DFT results

Crystal; Symmetry; Case; Method; Remark; Result
CaRh2Ge2; I4/mmm; holes; HSE06+SOC; -; "maximum S²σ/τ at 300 K 0.0024 ×10¹⁰ W/(m K² s); maximum S²σ/τ at 600 K 0.013 ×10¹⁰ W/(m K² s); maximum S²σ/τ at 900 K 0.037 ×10¹⁰ W/(m K² s)"
Ga3SiCN3; Pm; -; DFT (r2SCAN); -; calculated VBM–CBM gap 3.04 eV
KNaTe; No. 62; -; r²SCAN+rVV10; -; "u_rms(Te) along a at 298 K 0.133 angstrom; root-mean-square displacement of tellurium atoms along b at 298 K 0.125 angstrom; u_rms,∥c(Te, 298 K) 0.137 angstrom"
ZnAl2VO6; No. 15; -; r²SCAN+U; without LO-TO splitting; highest phonon wavenumber at q = 0 (without LO–TO splitting) 924 cm^-1
AgInGa4Te8; C2; -; r²SCAN+SOC; The undoped crystal's own electrons and holes change the coefficient by 10 μV/K or more up to 10¹⁸ per cm³ at 600 K and up to 10¹⁹ at 900 K, and the second set's often at heavier doping and lower temperature too. Those values, of which some even have their sign reversed, hang on the gap, and on giving electrons and holes the same relaxation time. r2SCAN usually makes a gap too narrow. HSE06 gives these bands a gap of 0.75 eV; "σ/τ (undoped, best-conducting axis, 300 K) 0.00031 ×10¹⁸ per Ω m s; σ/τ (undoped, best-conducting axis, 600 K) 0.060 ×10¹⁸ per Ω m s; σ/τ (undoped, best-conducting axis, 900 K) 0.47 ×10¹⁸ per Ω m s; relaxation-time-normalized conductivity at 300 K (undoped, second-highest principal value) 0.00027 ×10¹⁸ per Ω m s; relaxation-time-normalized conductivity at 600 K (undoped, second-highest principal value) 0.056 ×10¹⁸ per Ω m s; relaxation-time-normalized conductivity at 900 K (undoped, second-highest principal value) 0.45 ×10¹⁸ per Ω m s"
Li2BaMg(PO4)2; P-3; -; hybrid DFT (HSE06); -; "optical permittivity ε_opt 2.75; refractive index 1.66; birefringence 0.019; sub-bandgap reflectance 0.061; clamped-ion polarisability 13.7 Å³ per formula unit"
Ag2MoO4; Fd-3m; -; DFT (r2SCAN); -; "vibrational frequency with the highest IR intensity 783 cm^-1; integrated intensity of the strongest infrared absorption band 3645 km/mol; total infrared intensity 4053 km/mol; highest polar LO phonon frequency 861 cm^-1"
Sc4OsCl4; No. 15; temp. 600 K; DFT (r2SCAN); -; "lattice thermal conductivity along the a axis 1.0 W/mK; κL along b 1.0 W/mK; lattice thermal conductivity along the c axis 2.4 W/mK"
β-PrZnPO; No. 166; -; r²SCAN+SOC; -; "Seebeck coefficient Sa of the undoped material at 900 K 88 uV/K; intrinsic Scc(900 K) -753 uV/K"
OsPS; No. 14; -; DFT (r2SCAN); -; "u_rms(S) along a at 298 K 0.053 angstrom; root-mean-square displacement of sulfur atoms along b at 298 K 0.052 angstrom; u_rms,∥c(S, 298 K) 0.052 angstrom"
Sr4BiO7; No. 4; -; r²SCAN and HSE06; -; "elastic constant C11 165 GPa; elastic constant C12 49.9 GPa; elastic constant C13 80.0 GPa; elastic constant C22 118 GPa; elastic constant C23 57.0 GPa; elastic constant C33 144 GPa"
BeP2; No. 92; -; DFT (r2SCAN); signs depend on the cell's orientation; r41^ion -0.04 pm/V
YZnPO; No. 166; temp. 300 K; DFT (r2SCAN); -; "lattice contribution to the thermal conductivity 8.6 W/mK; lattice thermal conductivity κ_pure of isotopically pure material 8.8 W/mK; lattice thermal conductivity of a polycrystal with 100 nm grains 4.8 W/mK; lattice thermal diffusivity αL 3.9 mm²/s; volumetric heat capacity at constant volume 2.20 MJ/(m³ K); anharmonic phonon line width in % of frequency (heat-capacity-weighted average) 2.0"
Y2SnTe4; C2/m; -; r²SCAN+rVV10 and r²SCAN; -; "electron polaron coupling constant α 0.920; binding energy of the electron polaron 17 meV; effective mass of the electron polaron 0.35 m0; Fröhlich electron-phonon coupling parameter for holes 1.44; binding energy of the hole polaron 27 meV; mean energy of the longitudinal polar phonons 19 meV"
Mn2Au; I4/mmm; -; DFT (r2SCAN); -; "first moment of the normalized manganese partial phonon density of states 179 cm^-1; first moment of the normalized gold partial phonon density of states 92 cm^-1"
BaZnSnF6; No. 143; -; DFT (r2SCAN); -; "main Raman peak position 61 cm^-1; area % of the strongest Raman peak 33; Raman efficiency dS/dΩ of the most intense line 35 ×10⁻⁹ per cm per sr; Raman scattering efficiency dS/dΩ summed over all modes 110 ×10⁻⁹ per cm per sr; average ion-clamped dielectric constant 2.81"